Calculations on a native O interstitial (O_i) in YCo3O6 [C2/m] with HSE (remark: further charges may be stable) yield a (0/-) CTL above the VBM of 1.86 eV, a (0/-) CTL below the CBM of 2.31 eV, a (-/2-) CTL above the VBM of 2.86 eV and a (-/2-) CTL below the CBM of 1.31 eV.